hydroxylated α-Al2O3(0001), with 15.3 bridging OH per nm², O atom (in C12H27HfO3; bonded to C and Hf; accepting an H bond from O; O-C 1.41 Å, O-Hf 2.01 Å) of the adsorbed product of the step O-H* + Hf(OtBu)4 → O-Hf(OtBu)3* + tBuOH, coverage 0.73 per nm²; PBEsol ΔSCF on r2SCAN+rVV10 geometries (remark: its lab check passed, but had no case like this; the product may have lower forms); O 1s XPS peak position on a binding-energy scale zeroed at the adsorbate-free surface's vacuum level and calibrated with one measured line 534.51 eV; O 1s BE shift from the substrate signal 0.17 eV
SiO2(101) (α-cristobalite, 4.9 F nm⁻²), surface O atom (bonded to Si, and to O of the adsorbate; 2.5 Å below the adsorbate-free surface's top heavy atom) beside adsorbed atomic O, at a coverage of 0.61/nm²; r2SCAN ΔSCF on r2SCAN+rVV10 geometries (remark: its lab check passed, but had no case like this; a bond of the surface opens; less sure, as electrons probably drifted into a level that the hole pulls down); O 1s XPS peak position on a binding-energy scale zeroed at the adsorbate-free surface's vacuum level and calibrated with one measured line 540.30 eV; O 1s BE shift from the substrate signal 1.32 eV; final-state term of ΔE_B(O 1s) relative to the substrate peak -0.17 eV